{"compound": "SnSiGe", "space_group": "Cm, #8", "system": "(0 1 0) facet, hydrogen-terminated film, 8.4 Å thick", "method": "GGA-PBE", "VBM depth below vacuum [eV]": 4.66}
{"compound": "MoS₂", "system": "atomically thin sheet", "method": "LDA", "VBM depth below vacuum [eV]": 6.15}
{"compound": "GaAlP₂", "space_group": "P3m1, #156", "system": "(11-20) facet, film 7.7 angstroms in thickness", "method": "LDA", "VBM depth below vacuum [eV]": 5.69}
{"compound": "BN", "space_group": "P-6m2, #187", "system": "atomically thin sheet, number of layers: 4", "method": "rSCAN", "remark": "doubtful", "VBM depth below vacuum [eV]": 6.14}